DFT results

- Mg₃CdZn₂Te₆ [P3m1]: PET-OMat-S (machine-learned potential) V/N 33 Å³ per atom
- CaY₆Ag [P6̄m2]: SevenNet-l3i5 (machine-learned potential) lowest zone-center optical phonon frequency (negative if imaginary) -54.85 cm^-1
- HfCo [Pm3̄m], with the lattice vectors of TiCo: DFT (r2SCAN) calculated bandgap energy 0.0 eV
- WMoP₂Br₂ [P6̄m2], at 1 GPa: PBE+D3(BJ) D(E) averaged from about 0.2 eV below to about 0.2 eV above EF 0.891 states/eV per atom